CoNiAl2 (space group P4/mmm), +2.4% biaxial strain in the (100) plane
functional: EAM (force field)
average volume per atom: 11.8 Å3/atom

BaSrHfSnO6 (space group No. 216)
functional: PBE
electron band mass: 0.35 m₀